Computed values

Crystal; Symmetry; System; Theory; Result
AgAuCl₆; P312, #149; -; GGA-PBEsol; softest optical mode frequency at q = 0 (negative if unstable) 38.70 cm^-1
AgCaAs; I4/mmm, #139; -; r²SCAN; softest optical mode frequency at q = 0 (negative if unstable) 70.56 cm^-1
Lu2CrO6; I-42m; +4.5% shear strain between [110] and [001]; GGA-PBEsol; "softest optical mode frequency at q = 0 (negative if unstable) 71.25 cm^-1; mean clamped-ion dielectric constant 4.694; mean long-wavelength refractive index 2.167"
chalcopyrite CuAlSe2; I-42d; +1.5% uniaxial strain along [110]; LC-ωPBE; softest optical mode frequency at q = 0 (negative if unstable) 67.29 cm^-1